DFT results

At the HSE06-D3(BJ)//r²SCAN+rVV10 level, the reaction C4H11N* → C4H8 + H2N* + H* at a full inhibitor layer of butylamine (bound by BuNH2 → C4H11N*; 1.7 per nm²) on non-crystalline Si3N4 with 4.3 surface NH2 and 4.3 surface NH per square nanometer (1.16 nm² cell) (remark: r2SCAN+rVV10 missed its lab check on layers' densities and losses; its edge-sharing tetrahedra may be unusually reactive; one patch of a glass that a learned potential made; other bonds change too; the initial surface has a lower form; the slab has a lower form) shows an energy barrier of 1.28 eV, an E_rxn, adsorbed final state of -0.51 eV and an overall reaction energy to the desorbed, non-interacting products of 0.03 eV.
According to HSE06-D3(BJ)//r²SCAN+rVV10, the reaction PH2* → PH* + H* (decomposition of an adsorbed fragment; the group's H moves to a surface Si atom that is three or more bonds from its site, and its P atom bonds to a surface Si atom that is bonded to its site) at neighbouring atoms of two dimers in one row (Si-PH2 and Si-H) on Si(001) 2×1 surface without co-adsorbates (2.36 nm² cell) (remark: r2SCAN+rVV10 missed its lab check on barriers; a state with two lone dangling bonds may have a lower, spin-polarized form; the reference surface isn't in its lowest form) has an energy barrier of 0.80 eV and an activation energy for the back reaction of 1.87 eV.
According to ωB97M-V//r²SCAN+rVV10 with a CCSD(T) cluster correction, the reaction SnCl4(g) + H* → SnCl3* + HCl(g) (exchange with a surface group; the two bonds swap partners) at a surface Ge atom next to Si on H-covered Si(001)-2×1 (2.36 nm² cell) (remark: not checked against measurements; a lower path may exist) has a ΔE‡ (from the adsorbed state) of 1.59 eV, an apparent barrier referenced to separated reactants of 1.13 eV, an activation energy of the reverse reaction starting from the adsorbed products of 1.97 eV and an energetic span δE, max(Ej − Ei) with state j after state i, desorption included of 1.59 eV.
According to r²SCAN+rVV10, the reaction PH3 → PH2* + H* (with the H going to the surface's O, opening one of the surface's Si-O bonds) on dried amorphous SiO2, with strained, exposed Si and 1.4 free OH per nm² (1.45 nm² cell) (remark: this method missed its lab check on barriers; one patch of a glass that a learned potential made; the slab has a lower form) has a barrier height measured from the adsorbed state of 0.98 eV and a transition-state energy referenced to the reactants at infinite separation of 0.33 eV.
At the rev-vdW-DF2//r²SCAN+rVV10 level, the reaction O-H* + Ti(OiPr)4 → O-Ti(OiPr)3* + iPrOH (first ligand exchange) on Ge(100)-2×1 covered by OH and H (one each per dimer), same-side OH arrangement along the dimer row (1.28 nm² cell) (remark: r2SCAN+rVV10 missed its lab check on barriers; crowded by its periodic images) shows a ΔE‡ (from the adsorbed state) of 0.32 eV, an apparent barrier referenced to separated reactants of -0.81 eV and an activation energy of the reverse reaction starting from the adsorbed products of 0.35 eV.
At the ωB97M-V//r²SCAN+rVV10 level, the reaction O-H* + SiMe2(NMe2)2 → O-SiMe2(NMe2)* + HNMe2 (first ligand exchange) on hydroxylated α-Al2O3(0001), with 15.3 bridging OH per nm² (1.37 nm² cell) (remark: r2SCAN+rVV10 missed its lab check on barriers) shows a ΔE‡ (from the adsorbed state) of 1.93 eV, an apparent barrier referenced to separated reactants of 1.03 eV, an activation energy of the reverse reaction starting from the adsorbed products of 2.53 eV and an energetic span δE, max(Ej − Ei) with state j after state i, desorption included of 1.93 eV.
According to r²SCAN+rVV10, the reaction TiCl4 → TiCl3* + Cl* at a full inhibitor layer of acetylacetone (enol) (bound by Hacac → C5H7O2* + ½ H2; 3.4 per nm²) on clean TiN (100) facet (1.78 nm² cell) (remark: not checked against measurements; the adsorbed precursor is ionized, so this holds only at about one per cell) has a barrier height measured from the adsorbed state of 1.37 eV.